Simulation summary

Crystal & System & Functional & Remark & Etch product desorption energy [eV] \\
\hline
(100) HfF4 with one additional HfF4 unit & reaction Hf(py)* + 4 F* → HfF4(py)(g) (py = pyridine) at the added Hf atom (originally bonded to 6 F), simulation cell with a 1.52 nm² cross-section parallel to the surface & RPBE//r2SCAN+rVV10 & not checked against measurements & -0.39 \\
amorphous Al2O3 film surface carrying 7.2 fluorine atoms per nm² & reaction Al(Me2amd)3* → Al vacancy + Al(Me2amd)3(g) (Me2amd = N,N'-dimethylacetamidinate) at a top Al atom (originally bonded to 2 O and 2 F), simulation cell with a 1.11 nm² cross-section parallel to the surface & rev-vdW-DF2//r2SCAN+rVV10 & not checked against measurements; crowded by its periodic images; one patch of a glass that a learned potential made; the surface is metastable, as it has a lower form & 2.63 \\
α-AlF3(01-12) at its fivefold site & reaction Al(acac)2* + F* → Al vacancy + AlF(acac)2(g) at a top Al atom (originally bonded to 5 F), 1.92 nm² cell & HSE06-D3(BJ)//r2SCAN+rVV10 & not checked against measurements; a state may be metastable & 4.86 \\